DFT results

ωB97M-V//r2SCAN+rVV10 run on non-crystalline HfO2 with 6.7 surface OH groups per square nanometer, reaction [C2H2N3]* + HfCl4 → Cl* + [C2H2N3]HfCl3* at a full inhibitor layer of 1,2,4-triazole (bound by triazole + OH* → C2H2N3* + H2O; 4.2 per nm²), 1.19 nm² of surface per supercell (remark: not checked against measurements; from a constrained structure, not a true saddle; one patch of a glass that a learned potential made) finished: apparent barrier (transition state vs. separated reactants) = -1.09 eV, energy barrier with respect to the adsorbed state = 0.43 eV